Computed values

At the r2SCAN level, monoclinic silver chromium titanium sulfide (Ag3Cr3TiS8) (space group Cm) shows a shear modulus of 22.2 GPa, a Young's modulus of 59.8 GPa, a Poisson ratio of 0.35, a density of 4.53 g/cm³, a hydrostatic bulk modulus of 62.5 GPa and a universal anisotropy index of 3.7.